KNbO3 (space group R-3, no. 148), (11-20) surface plane, 10.9 Å film / AM05 (remark: doubtful: it includes the strain energy of another functional's geometry) / surface energy γ 0.40 J/m²
Ti4AlN3 (space group P63/mmc), Fe substituting for Ti (6-fold site), 4.17% Fe / hybrid DFT (HSE06) / calculated occupied-unoccupied gap 0.000 eV / total spin magnetic moment of the cell 4 μ_B / highest spin magnetic moment among all atomic sites 3.559 μ_B
V2MoFe (space group Fm-3m, no. 225), (110) surface plane, 8.3 Å film / DFT (r2SCAN) / average DOS within approximately ±0.2 eV of the Fermi level 0.855 states/eV per atom
Rb2K4SbBi (space group P-6m2, no. 187), strontium substituting for rubidium (next to 3 Bi and 6 K), 12.5% Sr / HSE03 / highest spin magnetic moment among all atomic sites 0.011 μ_B
Bi3InTe6 (space group Cm, no. 8), iodine substituting for tellurium (site 6 of 6), 1 in 18 / rVV10 / unit-cell edge length a 7.760 angstrom / unit cell dimension b 4.452 angstrom / cell parameter along the c axis 20.70 angstrom / average distance from the dopant site to its 3 nearest neighbors 3.209 angstrom / relative change in mean atomic volume 0.197 %
Lu2Sc4Zn5Si (space group C2/m, no. 12) / DFT (r2SCAN) / mean atomic volume 19.1 Å³/atom
LiScZrCoCu2Al3 (space group Pm, no. 6) / SG4 / average DOS within approximately ±0.4 eV of the Fermi level 0.719 states/eV per atom
Os3O6BrCl5 (space group Fmm2) / MS-PBEl (remark: doubtful: it includes the strain energy of another functional's geometry) / ΔE_mix vs. I4/mmm OsO2Cl2 and I4/mmm OsO2Br2 0.055 meV/atom
Ca2MgZnBi4 (space group I-4m2), neutral Ca vacancy, 32-atom cell / WC (remark: doubtful) / average DOS within approximately ±0.4 eV of the Fermi level 0.277 states/eV per atom
WMo3Se3Te5 (space group P1, no. 1) / hybrid DFT (HSE06) / calculated max. energy gap near EF 1.140 eV / calculated occupied-unoccupied gap 1.140 eV
orthorhombic perovskite BiInO3 (space group Pna21, no. 33), (010) surface plane, 11.3 Å film / hybrid DFT (HSE06) / nearest-neighbor distance averaged over all atoms 2.108 angstrom / slab thickness between the outermost nuclei 10.19 angstrom / shortest interatomic distance 2.018 angstrom
MgZrPd2 (space group P4/mmm, no. 123), neutral palladium-on-magnesium antisite defect, 32-atom cell / hybrid DFT (HSE06) / average DOS within approximately ±0.4 eV of the Fermi level 0.497 states/eV per atom
RuCoNi (space group C2/m, no. 12), (100) surface plane, 5.2 Å film / HISS / net spin moment 1.62 μB/atom
FeMo3B4 (space group Pm) / DFT (PBEsol) / unit-cell edge length a 4.439 angstrom / unit cell dimension b 3.012 angstrom / cell parameter along the c axis 5.794 angstrom / crystallographic density Dx 8.298 g cm⁻³ / nearest-neighbor distance averaged over all atoms 2.023 angstrom / mean Fe–neighbor distance (7 nearest neighbors) 2.238 angstrom
K2NbCl2Br4 (space group C2/m, no. 12), (110) surface plane, 11.7 Å film / DFT (PBEsol) / electron work function 4.25 eV
Sc3RhAu2 (space group P4/mmm, no. 123), neutral vacant rhodium site, 24-atom cell / hybrid DFT (HSE06) / average DOS within approximately ±0.4 eV of the Fermi level 0.533 states/eV per atom